First-principles data

Formula & Case & Functional & Remark & Result \\
\hline
2×1-reconstructed Si$_{0.5}$Ge$_{0.5}$(100) surface, one H on each dimer atom, after it has adsorbed 4.9 HCl per nm² & cell area 1.23 nm² & r2SCAN+rVV10 & a rebuilt layer, which a real surface needn't reach; one random arrangement of the alloy; this method missed its lab check on level shifts & HOMO level of the slab relative to vacuum -5.66 eV; LUMO level of the slab relative to vacuum -4.04 eV \\
amorphous Si3N4 with 4.3 NH2 and 4.3 NH per nm² & inhibitor layer of butylamine (bound by BuNH2 → C4H11N*), 1.16 nm² cell, 0.9 molecules per nm² & r2SCAN+rVV10 & one patch of a glass that a learned potential made; sensitive to the site; the slab has a lower form & E$_{HOMO}$ − E$_{vac}$ of the slab -4.22 eV; slab CBM vs. vacuum -0.51 eV \\
bare (110) face of InP & reaction AsH3(g) → AsH2* + H* (dissociative adsorption; AsH2 goes to the In atom and H to the P atom) at two top atoms that surface each other across a trough (bare In and bare P), simulation cell of area 1.47 nm² & r2SCAN+rVV10 & its k-points omit Γ, so the gap may be too wide & vacuum-aligned highest occupied eigenvalue of the initial slab -5.61 eV; energy of the slab's lowest unoccupied state relative to the vacuum level before reaction -3.66 eV \\
initially clean m-HfO$_2$(-111) after O → 2 F exchange at 6.9 O sites per nm² & cell area 1.31 nm² & r2SCAN+rVV10 & - & HOMO level of the slab relative to vacuum -9.44 eV; LUMO level of the slab relative to vacuum -4.94 eV \\
surface-hydroxylated m-ZrO$_2$(-111) having 4.5 bridging hydroxyls (OH) per nm² and then taking up 6.0 HF/nm² & cell area 1.33 nm² & r2SCAN+rVV10 & a rebuilt layer, which a real surface needn't reach & HOMO level of the slab relative to vacuum -6.78 eV; LUMO level of the slab relative to vacuum -2.44 eV \\
Cu$_2$O(100) with a bridging OH density of 5.6 nm⁻², as a model of the native oxide on Cu & inhibitor layer of aniline (bound by aniline + OH* → C6H6N* + H2O), 1.43 nm² supercell, coverage of 0.7 molecules/nm² & r2SCAN+rVV10 & - & E$_{HOMO}$ − E$_{vac}$ of the slab -4.10 eV; slab CBM vs. vacuum -2.94 eV \\
adsorbate-free α-Al$_2$O$_3$(0001) & cell area 1.37 nm² & r2SCAN+rVV10 & - & HOMO level of the slab relative to vacuum -6.65 eV; LUMO level of the slab relative to vacuum -1.28 eV \\
amorphous SiO$_2$ slab carrying 4.1 F atoms per nm² of surface & etch step (*O)SiF3 + HF(g) → *OH + SiF4(g) (HF breaking the last Si-O back bond; once the site has reacted with 1 HF), at the silicon atom originally bound to fluorine at 1.56, 1.57 and 1.57 Å and to oxygen at 1.61 Å, with the 1.61 Å bond being cleaved, 1.45 nm² slab model & r2SCAN+rVV10 & one edge is a state of the slab's back; one patch of a glass that a learned potential made; one site of one small amorphous model; the surface is metastable, as it has a lower form & pre-reaction highest occupied energy level of the slab with respect to vacuum -8.87 eV; slab LUMO energy vs. vacuum before the reaction step -2.41 eV; highest occupied eigenvalue of the reacted slab, referenced to the vacuum level, with no gas-phase products present -8.94 eV \\
H-Ge(100) surface (2×1, 1 H on each dimer atom) & etch step (*Ge)2GeF2 + HF(g) → (*Ge)GeF3 + *GeH (HF breaking the Ge-Ge back bond; once the site has reacted with 1 HF), in-plane cell area of 1.28 nm² & r2SCAN+rVV10 & its k-points omit Γ, so the gap may be too wide & pre-reaction highest occupied energy level of the slab with respect to vacuum -5.26 eV; slab LUMO energy vs. vacuum before the reaction step -3.79 eV \\
hydroxylated anatase TiO2(001), with 4.7 terminal OH per nm², after adsorbing 3.1 HCl per nm² & 1.28 nm² cell & HSE06//r2SCAN+rVV10 & - & HOMO level of the slab relative to vacuum -8.24 eV; LUMO level of the slab relative to vacuum -4.93 eV \\
H-passivated Si(111) & reaction SnCl4(g) + H* → SnCl3* + HCl(g) (exchange with a surface group; the two bonds swap partners) at a surface Si atom, simulation cell of area 1.15 nm² & r2SCAN+rVV10 & its k-points omit Γ, so the gap may be too wide; other bonds change too & E$_{HOMO}$ (slab, vs. vacuum, after reaction, any gas product removed) -5.95 eV; lowest unoccupied orbital energy of the slab on the vacuum scale after the step, once any gaseous product has left -4.69 eV \\
amorphous Ta$_2$O$_5$ surface bearing 4.7 OH groups per nm² & full inhibitor layer of trimethoxy(propyl)silane (bound by Si(nPr)(OMe)3 + H* → SiC5H13O2* + CH4O), 1.27 nm² supercell, coverage of 1.6 molecules/nm² & r2SCAN+rVV10 & one patch of a glass that a learned potential made; the slab has a lower form & E$_{HOMO}$ − E$_{vac}$ of the slab -6.67 eV; slab CBM vs. vacuum -2.96 eV \\